Computed values

| formula | case | theory | remark | XPS chemical shift ΔEb of the Zn 2p level relative to its mean in the defect-free film [eV] |
|---|---|---|---|---|
| amorphous Ga-Zn-O with Ga:Zn = 2:1 | Zn atom (neighbours O at 1.92, 1.95, 1.95 and 1.96 Å; nearest metal Zn at 2.78 Å), pristine, quenched model 7 | LAK ΔSCF on r2SCAN geometries | not checked against measurements; a learned potential made the glass | 0.06 |